Simulation summary

At the r²SCAN+rVV10 level, the reaction ZnEt2 → ZnEt* + Et* (dissociative adsorption) on TiN(100) surface, no adsorbates or surface termination groups (1.16 nm² cell) shows a R(Zn-C) in the transition-state geometry, bond broken of 2.68 Å and a lower bound on the imaginary frequency of the transition state of 34 cm^-1.